DFT results

ordered PbHg<sub>0.5</sub>Zn<sub>0.5</sub>S<sub>2</sub> (P3m1), fixed Cd<sub>2</sub>HgZnS<sub>4</sub> cell by PBEsol (remark: doubtful: the gap is so narrow that the bands may be crossed or inverted) → theoretical direct gap E<sub>g</sub>,dir 0.786 eV
MgZrIrGa (F-43m) by GW (G0W0 from PBE) → theoretical direct gap E<sub>g</sub>,dir 1.386 eV
Hf<sub>2</sub>N<sub>2</sub>Se (P-3m1) by LDA → theoretical direct gap E<sub>g</sub>,dir 1.734 eV
InAlO<sub>3</sub> (R3m), 3 GPa by HSE06 → theoretical direct gap E<sub>g</sub>,dir 4.278 eV